{"compound": "the reaction Ir(acac)(CO)2(g) + 9/2 CH3OH(g) → Ir(s) + 4 CH3CHO(g) + 7/2 HCHO(g) + H2O(g)", "system": "acac: acetylacetonate", "method": "CCSD(T) with measured sublimation enthalpies", "enthalpy of reaction at 298 K [eV]": 3.11}
{"compound": "reaction MoOF4(g) + 2 Al(CH3)3(g) → Mo(s) + 2 Al(CH3)F2(g) + CO(g) + 3 CH4(g)", "method": "ωB97M(2) with measured sublimation enthalpies", "remark": "the same calculation in ωB97M-V missed its lab check", "enthalpy of reaction at 298 K [eV]": -5.51}
{"compound": "reaction CoCp2(g) + 5 H2(g) → Co(s) + 2 CH3CHCH2(g) + 2 C2H4(g)", "method": "ωB97M-V with measured sublimation enthalpies", "remark": "this method missed its lab check", "enthalpy of reaction at 298 K [eV]": -2.20}
{"compound": "reaction Ru(CH3)Cp(CO)2(g) + 8 O2(g) → Ru(s) + 6 CO2(g) + 2 CO(g) + 4 H2O(g)", "method": "ωB97M(2) with measured sublimation enthalpies", "remark": "the same calculation in ωB97M-V missed its lab check", "enthalpy of reaction at 298 K [eV]": -33.71}
{"compound": "the reaction Ru(acac)3(g) + SiH3CH3(g) → RuSi(s) + 2 CH2CCCCH2(g) + 6 CO(g) + 19/2 H2(g)", "system": "acac: acetylacetonate", "method": "ωB97M-V with measured sublimation enthalpies and rev-vdW-DF2's formation energy of the solid", "remark": "this method missed its lab check", "enthalpy of reaction at 298 K [eV]": 13.13}
{"compound": "reaction Rh(Me-amd)(CO)2(g) + [Al(CH3)2Cl]2(g) + 2 H2(g) → RhAl(s) + Al(Me-amd)Cl2(g) + 2 CO(g) + 4 CH4(g)", "system": "Me-amd: N,N'-dimethylacetamidinate", "method": "ωB97M(2) with measured sublimation enthalpies and rev-vdW-DF2's formation energy of the solid", "remark": "the same calculation in ωB97M-V missed its lab check", "enthalpy of reaction at 298 K [eV]": -4.13}
{"compound": "the reaction Rh(EtCp)(cod)(g) + 39/2 H2(g) → Rh(s) + 15 CH4(g)", "system": "cod: 1,5-cyclooctadiene", "method": "CCSD(T) with measured sublimation enthalpies", "enthalpy of reaction at 298 K [eV]": -13.24}
{"compound": "the reaction WOF4(g) + 5 SiH2I2(g) → WSi2(s) + 2 SiF2(g) + SiO(g) + 10 HI(g)", "method": "ωB97M-V with measured sublimation enthalpies and rev-vdW-DF2's formation energy of the solid", "remark": "this method missed its lab check", "enthalpy of reaction at 298 K [eV]": 5.17}
{"compound": "the reaction Ti(CH3)2Cp2(g) + 2 SiH3N(CH3)2(g) → TiSi2(s) + 2 CH3NCH2(g) + 6 C2H4(g)", "method": "CCSD(T) with measured sublimation enthalpies and rev-vdW-DF2's formation energy of the solid", "enthalpy of reaction at 298 K [eV]": 3.23}
{"compound": "reaction 5 Al(N(CH3)2)3(g) + TiCpCl3(g) → TiAl2(s) + 3 AlCl(g) + 15 CH3NCH2(g) + 5/2 C2H2(g) + 15/2 H2(g)", "method": "CCSD(T) with measured sublimation enthalpies and rev-vdW-DF2's formation energy of the solid", "enthalpy of reaction at 298 K [eV]": 29.60}
{"compound": "reaction TiCl4(g) + 5/2 SiHCl3(g) + 3/2 H2(g) → TiSi(s) + 3/2 SiCl4(g) + 11/2 HCl(g)", "method": "ωB97M(2) with measured sublimation enthalpies and rev-vdW-DF2's formation energy of the solid", "remark": "the same calculation in ωB97M-V missed its lab check", "enthalpy of reaction at 298 K [eV]": 3.63}
{"compound": "reaction 7 Al(C2H5)3(g) + TiF4(g) → Al3Ti(s) + 4 Al(C2H5)2F(g) + 13 C2H4(g) + 13/2 H2(g)", "method": "ωB97M(2) with measured sublimation enthalpies and rev-vdW-DF2's formation energy of the solid", "remark": "the same calculation in ωB97M-V missed its lab check", "enthalpy of reaction at 298 K [eV]": 8.63}
{"compound": "reaction 3 Ir(acac)(CO)2(g) + 5 SiH4(g) → Ir3Si5(s) + 3 CH3C(O)CHCCH2(g) + 3/2 CO2(g) + 9/2 CO(g) + 10 H2(g) + 3/2 H2O(g)", "system": "acac: acetylacetonate", "method": "ωB97M-V with measured sublimation enthalpies and rev-vdW-DF2's formation energy of the solid", "remark": "this method missed its lab check", "enthalpy of reaction at 298 K [eV]": 0.40}
{"compound": "reaction MoH2Cp2(g) + 2 SiH4(g) → MoSi2(s) + 2 CpH(g) + 4 H2(g)", "method": "ωB97M-V with measured sublimation enthalpies and rev-vdW-DF2's formation energy of the solid", "remark": "this method missed its lab check", "enthalpy of reaction at 298 K [eV]": -2.10}
{"compound": "reaction Ta(CH3)3Cl2(g) + 2 SiCl4(g) + 13/2 H2(g) → TaSi2(s) + 3 CH4(g) + 10 HCl(g)", "method": "CCSD(T) with measured sublimation enthalpies and rev-vdW-DF2's formation energy of the solid", "enthalpy of reaction at 298 K [eV]": 3.32}
{"compound": "the reaction Ir(EtCp)(cod)(g) + AlH3(N(CH3)3)(g) → IrAl(s) + cyclo[C(CHCH3)CHCHCHCH](g) + 5 C2H4(g) + HCN(g) + 2 H2(g)", "system": "cod: 1,5-cyclooctadiene", "method": "CCSD(T) with measured sublimation enthalpies and rev-vdW-DF2's formation energy of the solid", "enthalpy of reaction at 298 K [eV]": 3.09}
{"compound": "reaction 3 Rh(acac)3(g) + 4 SiH3CH3(g) → Rh3Si4(s) + 9 CH3CCH(g) + 35/4 CH2CO(g) + 9/2 CO(g) + 12 H2(g) + 19/4 H2O(g)", "system": "acac: acetylacetonate", "method": "ωB97M(2) with measured sublimation enthalpies and rev-vdW-DF2's formation energy of the solid", "remark": "the same calculation in ωB97M-V missed its lab check", "enthalpy of reaction at 298 K [eV]": 27.26}
{"compound": "reaction Ta(N(CH3)2)5(g) + 4 [Al(CH3)2Cl]2(g) + 2 H2(g) → Al3Ta(s) + Al(CH3)3(g) + 4 Al(CH3)Cl2(g) + 5 CH3NCH2(g) + 9 CH4(g)", "method": "ωB97M(2) with measured sublimation enthalpies and rev-vdW-DF2's formation energy of the solid", "remark": "the same calculation in ωB97M-V missed its lab check", "enthalpy of reaction at 298 K [eV]": 6.24}
{"compound": "reaction Ni(tmeda)Cl2(g) + 5/4 Si2H6(g) → NiSi2(s) + tmeda(g) + 1/2 SiCl4(g) + 15/4 H2(g)", "system": "tmeda: tetramethylethylenediamine", "method": "ωB97M-V with measured sublimation enthalpies and rev-vdW-DF2's formation energy of the solid", "remark": "this method missed its lab check", "enthalpy of reaction at 298 K [eV]": -2.03}
{"compound": "reaction 2 Ni(CH2CHCH2)Cp(g) + SiCl4(g) + 8/5 H2(g) → Ni2Si(s) + 16/5 CpH(g) + 4 HCl(g)", "method": "ωB97M(2) with measured sublimation enthalpies and rev-vdW-DF2's formation energy of the solid", "remark": "the same calculation in ωB97M-V missed its lab check", "enthalpy of reaction at 298 K [eV]": 3.52}
{"compound": "reaction 6 Al(CH3CH(CH2)CH3)3(g) + Ru(tmm)(CO)3(g) → RuAl6(s) + 7 CH3CH(CH3)CH3(g) + 12 CH3C(CH2)CH3(g) + 3 CO(g) + H2(g)", "system": "tmm: trimethylenemethane", "method": "ωB97M-V with measured sublimation enthalpies and rev-vdW-DF2's formation energy of the solid", "remark": "this method missed its lab check", "enthalpy of reaction at 298 K [eV]": 1.30}
{"compound": "the reaction NbCp(CO)4(g) + 2/3 Si3H8(g) → NbSi2(s) + 5/3 CH3CCH(g) + 4 CO(g) + 11/6 H2(g)", "method": "ωB97M-V with measured sublimation enthalpies and rev-vdW-DF2's formation energy of the solid", "remark": "this method missed its lab check", "enthalpy of reaction at 298 K [eV]": 1.58}
{"compound": "the reaction Ni(dmap)2(g) → Ni(s) + 2 CH3N(CH3)CH2C(CH3)O(g) + H2(g)", "system": "dmap: 1-dimethylamino-2-propoxide", "method": "ωB97M-V with measured sublimation enthalpies", "remark": "this method missed its lab check", "enthalpy of reaction at 298 K [eV]": 0.66}
{"compound": "reaction 5 Ni(CH2CHCH2)2(g) + 3/2 [AlCl3]2(g) → Ni5Al3(s) + 11/2 C2H4(g) + 19/2 C2H2(g) + 9 HCl(g)", "method": "ωB97M(2) with measured sublimation enthalpies and rev-vdW-DF2's formation energy of the solid", "remark": "the same calculation in ωB97M-V missed its lab check", "enthalpy of reaction at 298 K [eV]": 28.63}